Calculated properties

MgZn₅CdSe₇ (space group Cm, #8) was studied in rev-vdW-DF2 (remark: doubtful: it includes the strain energy of another functional's geometry), where its formation enthalpy equals -0.7 eV per atom.
Within SevenNet-l3i5 (machine-learned potential), ScB₄N₅ (space group I-4m2, #119) is found to have a formation enthalpy of -1.0 eV per atom.